Simulation summary

Calculations on N_O in a-InGaZnO4 (O site, d(O–In) = 2.06, 2.21, 2.24 Å and d(O–Zn) = 2.16 Å in the defect-free structure) with HISS (remark: a learned potential made the glass; not checked against measurements, and a related check on crystals missed; a single hole may be bound too weakly; one site in one model) yield a transition level below conduction band (+1/0) of 2.15 eV and a transition level above valence band (+1/0) of 1.30 eV.
With TASK, we obtain for V_O near the Al2O3/GaN(0001) interface (0.8 Å inside the a-Al2O3 layer, measured from interface 1 with the Ga-face (0001) of GaN) (remark: one site in one model; a metastable level in HSE06; the same calculation in HSE06 missed its lab check) a transition level above valence band of GaN (+1/0) of 1.38 eV.
Calculations on the gas-phase reaction ReO3Et → ReO3H + C2H4 with ωB97M(2)//PBE0-D3(BJ) (remark: not checked against measurements) yield an activation enthalpy at 298 K (one step) of 250.7 kJ/mol.
With r2SCAN+rVV10, we obtain for one Au atom on suspended single-layer 1H-MoTe2 with one O substituting for Te on the upper side (adsorbed from above, 63-atom sheet supercell) a highest filled level relative to the vacuum (on the atom's side) of -4.92 eV and a lowest empty level relative to the vacuum (on the atom's side) of -4.41 eV.
With RPBE//rev-vdW-DF2, we obtain for CC(O)CHCO* → CHC(C)O* + CO* on Rh(211) an activation barrier from the adsorbed reactant of 0.19 eV.
Calculations on La on Ge's site in cristobalite-like GeSe2 (space group I-42d) with HSE06 (remark: less sure for a partly filled d or f shell; a charge may not be stable; the host's gap may be too narrow; not checked against measurements) yield a transition level above valence band (+1/0) of 0.77 eV, a transition level below conduction band (+1/0) of 1.70 eV, a transition level above valence band (0/-1) of 0.83 eV and a transition level below conduction band (0/-1) of 1.65 eV.
With TASK on r2SCAN geometries, we obtain for InP:S (F-43m, N_S = 7.3×10²⁰ cm⁻³, 3.7% of P sites) (neutral dopants in a periodic supercell, lattice constants fixed at the undoped r2SCAN+rVV10 values, without SOC) (remark: not checked against measurements; the sampled k-points may miss some valleys) a Fermi level above the conduction band edge (undoped host with as many electrons in jellium) of 0.760 eV.
With LDA, we obtain for polar orthorhombic (Pca21) HfO2 with Be on 6.25% of the cation sites and compensating vacancies on 3.12% of the O sites (stress-free, one quasi-random Hf30Be2O62 cell, uniform polarization reversal through the tetragonal structure) (remark: the same calculation in r2SCAN+rVV10 missed its lab check; the tetragonal structure is distorted; real films switch at far lower fields) an intrinsic coercive field from the path's steepest slope (forward) of 37.3 MV/cm and an intrinsic coercive field from the path's steepest slope (backward) of 13.5 MV/cm.
Calculations on B2 ScZn (space group #221) (structure optimized with r2SCAN) with LAK yield a mean Fermi velocity of 5.26 ×10⁵ m/s.
Calculations on Mo_i in BN (space group #216) with r2SCAN with HSE06 band edges (remark: a lower state may be missing; a charge may not be stable) yield a lowest stable charge of -2 e.
With r2SCAN-D4//ωB97X-D3(BJ), we obtain for gas-phase negative ion formation via e⁻ + SnHI3 → SnHI2⁻ + I (remark: not checked against measurements) a thermochemical threshold energy at 0 K of -0.85 eV.
Calculations on Pt(CH3)3Cp adsorbed on Si-terminated PtSi(011) (axes b < a < c) with detailed balance with unit sticking on optB88-vdW//rev-vdW-DF2 (remark: the same calculation in rev-vdW-DF2 missed its lab check on binding energies) yield a log10 of the desorption rate constant in s⁻¹ (200 °C) of 8.8, a log10 of the desorption rate constant in s⁻¹ (300 °C) of 10.3 and a log10 of the desorption rate constant in s⁻¹ (400 °C) of 11.3.
With rev-vdW-DF2//r2SCAN+rVV10, we obtain for the reaction N-H* + SiMe3(NMe2) → N-SiMe3* + HNMe2 (first ligand exchange) on NH2/H-terminated Si(100)-(2×1), one of each per dimer, with all NH2 groups on the same side of the dimer row (periodic surface cell, 1.18 nm²) (remark: not checked against measurements) an adsorption energy before reaction (negative if bound) of -0.49 eV, a reaction energy (from the separated reactants to the separated products) of -0.31 eV, a reaction energy (from the separated reactants to the adsorbed products, before desorption) of -0.70 eV and a desorption energy of the gaseous product of 0.39 eV.
Calculations on the 48 In atoms in amorphous indium-gallium oxide (2:1 In:Ga) (melt-quench model no. 1, without defects) with r2SCAN (remark: such values missed their lab check, which had only other elements; a learned potential made the glass) yield a mean size of the quadrupole coupling C_Q of ¹¹⁵In (over all) of 196 MHz, a mean size of the quadrupole coupling C_Q of ¹¹⁵In (over the 18 bonded to 5 O) of 209 MHz and a mean size of the quadrupole coupling C_Q of ¹¹⁵In (over the 27 bonded to 6 O) of 187 MHz.
With LDA, we obtain for anatase-type TiO2 with Ti-site co-doping by 1 B and 1 Ta per 8 formula units (relaxed to zero stress, lowest-energy configuration sampled, SG P1) (remark: not checked against measurements) a calculated band gap of 2.24 eV.
With r2SCAN, we obtain for an O atom (bonded to 1 In and 2 Ga; 2.88 Å from the defect) at interstitial H (charge -1; as H on metal; nearest metals In at 1.7 Å, Zn at 1.9 Å, Ga at 2.3 Å, Ga at 2.9 Å and In at 3.3 Å) in a-In–Ga–Zn–O with cation ratio In:Ga:Zn = 1:3:2 (remark: not checked against measurements; a learned potential made the glass; usually not the lowest form at this charge; without the cell's charged background, about 0.2 eV higher per unit of positive charge; with the core hole its sign may differ) an initial-state O 1s binding-energy shift (relative to its element's mean in the defect-free film) of 0.16 eV and an initial-state O 1s binding-energy shift (relative to the same atom without the defect) of -0.01 eV.